Simulation summary

With r2SCAN+rVV10, we obtain for the titanium interstitial in 1T-hafnium disulfide a QTAIM charge of the Ti atom with the defect in the +3 charge state of 1.77 e, a QTAIM charge of the Ti atom with the defect in the +2 charge state of 1.59 e and a QTAIM charge of the Ti atom with the defect in the +1 charge state of 1.53 e.